Simulation summary

| Compound | Symmetry | System | Functional | Remark | Energy of formation [eV/atom] | measured |
|---|---|---|---|---|---|---|
| Co<sub>2</sub>MoTi | Cmmm, no. 65 | - | DFT (LDA) | - | -0.2 | - |
| Pd3AgCoIn | P3m1 | - | DFT (LDA) | - | -0.1 | - |
| alpha-SnO | P4/nmm | - | r2SCAN+rVV10 | doubtful: it includes the strain energy of another functional's geometry | -1.5 | formation enthalpy -280.7 kJ/mol (298 K) |
| InS<sub>2</sub>Sb | P-6m2, no. 187 | - | PET-MAD-S 1.6 (machine-learned potential) | - | -0.1 | - |
| Al<sub>6</sub>As<sub>6</sub>GaSb | R3m, no. 160 | - | DFT-PBE | - | -0.4 | - |
| Fe<sub>5</sub>Ge<sub>2</sub>MnSn<sub>2</sub> | Cm, no. 8 | - | MACE-MPA-0 (machine-learned potential) | - | 0.0 | - |
| WMoO6 | Pmm2 | - | DFT (LDA) | - | -2.5 | - |
| AsIn<sub>5</sub>NP<sub>3</sub> | Cc, no. 9 | Cc order with 47% unlike pairs | PBE+D3(BJ) | - | -0.1 | - |
| Cu<sub>2</sub>HgSe<sub>4</sub>Si | I-4, no. 82 | - | PET-MAD-S 1.6 (machine-learned potential) | - | -0.3 | - |
| hexagonal Mg2Ni | P6222 | - | DFT-PBE | doubtful: it includes the strain energy of another functional's geometry | -0.2 | formation enthalpy -12.4 kcal/mol (hexagonal, 298 K) |
| Co2Ni3Si10 | I4/mmm | - | MACE-MPA-0 (machine-learned potential) | - | -0.4 | - |
| Pb2HfTiO6 | P4/mmm | - | DFT-r2SCAN | doubtful: it includes the strain energy of another functional's geometry | -2.7 | - |
| TaCu | Pm-3m | started as P4/mmm | MS2 | doubtful: it includes the strain energy of another functional's geometry | 0.2 | - |
| GeLi<sub>2</sub>PbS<sub>4</sub> | C2/m, no. 12 | - | PET-OMat-S (machine-learned potential) | - | -0.6 | - |
| AlAsInSb | P3m1, no. 156 | - | revPBE | - | -0.2 | - |
| rhombohedral Sb<sub>2</sub>Se<sub>3</sub> | - | - | PBE+D3(BJ) | - | -0.3 | Sb2Se3 (Pnma): formation enthalpy -128.7 kJ/mol (298.15 K) |